{"formula": "low-density a-InGaZnO4 (ρ = 4.75 g/cm³)", "case": "O atom (bonded to 2 In and 1 Ga; 3.89 Å from the defect) at an O vacancy (charge +2; the missing O was bonded to 3 In; nearest metals In at 2.3 Å, In at 2.5 Å, In at 2.7 Å, Ga at 3.2 Å and Ga at 3.6 Å)", "xc": "r2SCAN", "remark": "such values missed their lab check; a learned potential made the glass", "quadrupole coupling C_Q of ¹⁷O [MHz]": 4.58, "field-gradient asymmetry η": 0.09}